Simulation summary

## LaY₀.₅V₀.₅O₃ in #62, statistically disordered mixed crystal
r2SCAN+U results
mean magnitude of ms(V) inside atomic spheres: 1.50 Bohr magnetons

## zinc blende silicon carbide, copper at an interstitial site
DD-RSH-CAM results
transition level ε(+/0) measured down from the CBM: 0.04 eV

## (001) kyanite-type Al₂GeO₅ surface in #2, 2 O termination above Al, from the bulk band edges
HSE06 results
EA: 2.93 eV

## Zn4SeS3 in P-43m, Al on Zn's site
r2SCAN with HSE06 band edges results
transition level ε(+/0) measured from the VBM: 3.00 eV
transition level ε(+/0) measured down from the CBM: 0.03 eV

## benitoite-type BaSi₄O₉, chlorine at the oxygen position, 12l Wyckoff site, x = 0.11, y = 0.44, z = 0.11
r2SCAN with HSE06 band edges results
transition level ε(+/−) measured from the VBM: 4.43 eV
transition level ε(+/−) measured down from the CBM: 1.75 eV

## Na₅Pr₄Si₄O₁₆F in #82, vacant silicon site
r2SCAN with HSE06 band edges results
remark: 4f levels left out
transition level ε(3+/2+) measured from the VBM: 0.81 eV
transition level ε(3+/2+) measured down from the CBM: 5.43 eV
transition level ε(2+/+) measured from the VBM: 1.58 eV
transition level ε(2+/+) measured down from the CBM: 4.66 eV
transition level ε(+/0) measured from the VBM: 2.03 eV
transition level ε(+/0) measured down from the CBM: 4.21 eV

## AgCuCdSiTe4 in I-4
r2SCAN+rVV10 results
ΔE_hull: 12 meV/atom
E_coh per atom: 3.13 eV/atom
mass per unit volume: 5.85 g/cm^3
formation energy with SOC: -0.184 eV/atom

## SrCa2P2 in P-3m1, Ca vacancy
r2SCAN+rVV10 with HSE06 band edges results
zero-phonon transition energy for electron capture by the q = +2 defect: 1.54 eV
structural relaxation energy after a defect of charge +2 captures an electron: 0.32 eV
mean phonon energy of the q → q − 1 electron-capture transition with q = +2: 23 meV
lower bound to the Huang-Rhys S factor for electron capture at a centre in charge state +2: 14.0
classical barrier for electron capture by multiphonon emission at a center of charge +2: 1.18 eV
PL peak position for radiative electron capture by the +2 charge state: 1.22 eV